compound  system  method  remark  core-level O 1s binding-energy shift (relative to its element's mean in the defect-free film) [eV]
InGaZnO$_4$ quenched into the amorphous state at 270 K ps⁻¹  O atom (neighbours Ga at 1.90 Å (which has 4 O), Zn at 1.97 Å (4 O), In at 2.24 Å (5 O), In at 2.28 Å (6 O)), no defects, quench #8  r2SCAN ΔSCF  not checked against measurements; a learned potential made the glass  0.71